cubic NbC (100) covered by CrB-type TaB (010) was studied in r²SCAN+rVV10, where its W<sub>sep</sub> equals 6.07 J/m², its shortest nearest-neighbour distance across the interface equals 2.10 Å and its interfacial contact potential equals 0.761 eV.
the Pd/Si (100) contact was studied in r²SCAN with HSE06 band edges, where its φ<sub>Bn</sub> equals 0.617 eV and its φ<sub>Bp</sub> equals 0.502 eV. In the lab, Pd on Si shows a Schottky barrier for electrons of 0.8 eV (300 K, n-type, highest reported value) and a Schottky barrier for holes of 0.488 eV (p-type, I-V).
cubic Mo<sub>3</sub>Ga (110) covered by rock-salt TbAs (100) was studied in r²SCAN+rVV10, where its W<sub>sep</sub> equals 2.64 J/m², its shortest nearest-neighbour distance across the interface equals 2.47 Å and its interfacial contact potential equals 0.0502 eV.
Within r²SCAN+rVV10, trigonal CaZn<sub>2</sub>P<sub>2</sub> (0001) covered by cubic NiAl (111) (remark: this method failed a lab check: work of separation) is found to have a W<sub>sep</sub> of 2.89 J/m².
tetragonal Zr<sub>2</sub>Si (001) covered by L12 CuAu<sub>3</sub> (100) was studied in r²SCAN+rVV10, where its W<sub>sep</sub> equals 4.19 J/m², its shortest nearest-neighbour distance across the interface equals 2.42 Å and its interfacial contact potential equals 0.593 eV.
Within DFT-r2SCAN, amorphous HfO<sub>2</sub> with a CdNi metal gate (remark: a learned potential made the glass; this method failed a lab check: effective work function on HfO₂) is found to have an eWF of 3.84 eV.
Within r²SCAN+rVV10 with HSE06 band edges, the hexagonal BN (0001)/tetragonal RbAlF<sub>4</sub> (100) interface is found to have a VBO (BN relative to RbAlF<sub>4</sub>) of 3.34 eV and a CBO (BN relative to RbAlF<sub>4</sub>) of -0.805 eV.
tetragonal LaCuOSe (100) covered by cubic TiW (111) [bcc (111)] was studied in r²SCAN+rVV10 (remark: this method failed a lab check: work of separation), where its W<sub>sep</sub> equals 2.41 J/m².